{"formula": "MnFe3Al4", "sg": "I4/mmm", "case": "double counting: fixed, bands: pbesol, kelvin: 600", "xc": "PBEsol+DMFT at 600 K with a fixed double counting, paramagnetic", "DMFT bandgap E_g in the PM phase [eV]": 0.0, "largest dynamically screened local magnetic moment along a single axis in the paramagnetic phase (DMFT) [μB]": 2.39, "largest single-axis instantaneous local moment from dynamical mean-field theory [μB]": 2.81}
{"formula": "CuCrTi₄Ge₅", "sg": "No. 23", "xc": "PBEsol+DMFT at 600 K with a fixed double counting, paramagnetic", "DMFT bandgap E_g in the PM phase [eV]": 0.0, "m*/m_DFT from DMFT": 1.37, "DMFT-calculated electronic heat capacity coefficient per f.u. [mJ/(mol K²)]": 26.4, "DMFT instantaneous local magnetic moment [μB]": 2.272, "local magnetic moment at long times in dynamical mean-field theory [μB]": 0.90}
{"formula": "Mo₂MgO₄", "sg": "No. 227", "case": "u: 3.8, double counting: following, bands: pbesol, kelvin: 600", "xc": "PBEsol+DMFT at 600 K with U = 3.8 eV, paramagnetic", "DMFT bandgap E_g in the PM phase [eV]": 0.0, "largest dynamically screened local magnetic moment along a single axis in the paramagnetic phase (DMFT) [μB]": 1.45, "largest single-axis instantaneous local moment from dynamical mean-field theory [μB]": 2.17}
{"formula": "Al₂Co₃Ge₂", "sg": "No. 71", "xc": "PBEsol+DMFT at 600 K with a fixed double counting, paramagnetic", "DMFT bandgap E_g in the PM phase [eV]": 0.0, "m*/m_DFT from DMFT": 1.39, "DMFT-calculated electronic heat capacity coefficient per f.u. [mJ/(mol K²)]": 10.0, "DMFT instantaneous local magnetic moment [μB]": 1.347, "local magnetic moment at long times in dynamical mean-field theory [μB]": 0.22}
{"formula": "L21 AlMnCu₂", "xc": "r2SCAN+DMFT at 600 K with a fixed double counting, paramagnetic", "DMFT bandgap E_g in the PM phase [eV]": 0.0, "largest single-axis instantaneous local moment from dynamical mean-field theory [μB]": 3.41, "largest dynamically screened local magnetic moment along a single axis in the paramagnetic phase (DMFT) [μB]": 3.20, "measured": "band gap = 0 eV (Heusler, metallic, no gap)"}
{"formula": "TaNi2Te2", "sg": "Pnma", "xc": "PBEsol+DMFT at 600 K with a fixed double counting, paramagnetic", "DMFT bandgap E_g in the PM phase [eV]": 0.0, "m*/m_DFT from DMFT": 1.20, "DMFT-calculated electronic heat capacity coefficient per f.u. [mJ/(mol K²)]": 6.7, "largest single-axis instantaneous local moment from dynamical mean-field theory [μB]": 1.01, "largest dynamically screened local magnetic moment along a single axis in the paramagnetic phase (DMFT) [μB]": 0.10}
{"formula": "Sr2YCu2GaO7", "sg": "Ima2", "case": "double counting: fixed, bands: pbesol, kelvin: 600", "xc": "PBEsol+DMFT at 600 K with a fixed double counting, paramagnetic", "DMFT bandgap E_g in the PM phase [eV]": 0.0, "m*/m_DFT from DMFT": 2.83, "DMFT-calculated electronic heat capacity coefficient per f.u. [mJ/(mol K²)]": 13.4, "largest dynamically screened local magnetic moment along a single axis in the paramagnetic phase (DMFT) [μB]": 0.34, "largest single-axis instantaneous local moment from dynamical mean-field theory [μB]": 0.822}
{"formula": "AlMn₂C", "sg": "No. 194", "xc": "PBEsol+DMFT at 600 K with a fixed double counting, paramagnetic", "DMFT bandgap E_g in the PM phase [eV]": 0.0, "m*/m_DFT from DMFT": 3.88, "DMFT-calculated electronic heat capacity coefficient per f.u. [mJ/(mol K²)]": 104.4, "largest single-axis instantaneous local moment from dynamical mean-field theory [μB]": 2.39, "largest dynamically screened local magnetic moment along a single axis in the paramagnetic phase (DMFT) [μB]": 1.54}
{"formula": "NbCuTe₂", "sg": "No. 11", "xc": "PBEsol+DMFT at 600 K with a fixed double counting, paramagnetic", "DMFT bandgap E_g in the PM phase [eV]": 0.0, "m*/m_DFT from DMFT": 1.08, "DMFT-calculated electronic heat capacity coefficient per f.u. [mJ/(mol K²)]": 3.9, "DMFT instantaneous local magnetic moment [μB]": 1.726, "local magnetic moment at long times in dynamical mean-field theory [μB]": 0.12}
{"formula": "inverse perovskite InTi₃N", "xc": "PBEsol+DMFT at 600 K with a fixed double counting, paramagnetic", "DMFT bandgap E_g in the PM phase [eV]": 0.0, "m*/m_DFT from DMFT": 1.34, "DMFT-calculated electronic heat capacity coefficient per f.u. [mJ/(mol K²)]": 14.8, "largest single-axis instantaneous local moment from dynamical mean-field theory [μB]": 1.62, "largest dynamically screened local magnetic moment along a single axis in the paramagnetic phase (DMFT) [μB]": 0.30}
{"formula": "Sn₂Ga₂Co₃", "sg": "No. 71", "xc": "PBEsol+DMFT at 600 K with a fixed double counting, paramagnetic", "DMFT bandgap E_g in the PM phase [eV]": 0.0, "m*/m_DFT from DMFT": 1.56, "DMFT-calculated electronic heat capacity coefficient per f.u. [mJ/(mol K²)]": 22.3, "largest single-axis instantaneous local moment from dynamical mean-field theory [μB]": 1.37, "largest dynamically screened local magnetic moment along a single axis in the paramagnetic phase (DMFT) [μB]": 0.29}
{"formula": "GaNbZr", "sg": "No. 139", "xc": "r2SCAN+DMFT at 600 K with a fixed double counting, paramagnetic", "DMFT bandgap E_g in the PM phase [eV]": 0.0, "m*/m_DFT from DMFT": 1.05, "DMFT-calculated electronic heat capacity coefficient per f.u. [mJ/(mol K²)]": 6.6, "largest single-axis instantaneous local moment from dynamical mean-field theory [μB]": 1.71, "largest dynamically screened local magnetic moment along a single axis in the paramagnetic phase (DMFT) [μB]": 0.10}
{"formula": "Ti5GaSb2", "sg": "I4/mcm", "xc": "PBEsol+DMFT at 600 K with a fixed double counting, paramagnetic", "DMFT bandgap E_g in the PM phase [eV]": 0.0, "m*/m_DFT from DMFT": 1.25, "DMFT-calculated electronic heat capacity coefficient per f.u. [mJ/(mol K²)]": 16.2, "largest single-axis instantaneous local moment from dynamical mean-field theory [μB]": 1.68, "largest dynamically screened local magnetic moment along a single axis in the paramagnetic phase (DMFT) [μB]": 0.21}
{"formula": "Al₃Fe₂Mn", "sg": "No. 47", "case": "double counting: fixed, bands: r2scan, kelvin: 600", "xc": "r2SCAN+DMFT at 600 K with a fixed double counting, paramagnetic", "DMFT bandgap E_g in the PM phase [eV]": 0.0, "local magnetic moment at long times in dynamical mean-field theory [μB]": 2.44, "largest single-axis instantaneous local moment from dynamical mean-field theory [μB]": 2.85}
{"formula": "CoFeSi", "sg": "No. 62", "xc": "PBEsol+DMFT at 600 K with a fixed double counting, paramagnetic", "DMFT bandgap E_g in the PM phase [eV]": 0.0, "m*/m_DFT from DMFT": 2.50, "DMFT-calculated electronic heat capacity coefficient per f.u. [mJ/(mol K²)]": 37.9, "largest single-axis instantaneous local moment from dynamical mean-field theory [μB]": 2.06, "largest dynamically screened local magnetic moment along a single axis in the paramagnetic phase (DMFT) [μB]": 1.29}
{"formula": "V₂Se", "sg": "No. 129", "xc": "PBEsol+DMFT at 600 K with a fixed double counting, paramagnetic", "DMFT bandgap E_g in the PM phase [eV]": 0.0, "m*/m_DFT from DMFT": 1.31, "DMFT-calculated electronic heat capacity coefficient per f.u. [mJ/(mol K²)]": 8.6, "DMFT instantaneous local magnetic moment [μB]": 1.913, "local magnetic moment at long times in dynamical mean-field theory [μB]": 0.30}